Compound; Symmetry; Functional; Remark; Result
intermetallic Mn2Ru4Al3In3; I4/mmm, tetragonal; DFT-LDA; -; "density of states within about 0.4 eV of the Fermi energy 0.660 states/eV per atom; spin polarisation of the electronic states near the Fermi level -30.16 %; largest local magnetic moment (spin contribution) 2.907 μ_B"
intermetallic Ba4ZnCd; Cmmm, orthorhombic; LDA (VWN); -; density of states within about 0.4 eV of the Fermi energy 1.046 states/eV per atom
intermetallic Ti6Cd2Cu; Fmmm, orthorhombic; AM05; -; density of states within about 0.4 eV of the Fermi energy 0.890 states/eV per atom
intermetallic LaIn2; Imma, orthorhombic; HSE03; doubtful: the average over energy may be far from the value at the Fermi level itself, and can even change the other way; density of states within about 0.4 eV of the Fermi energy 0.583 states/eV per atom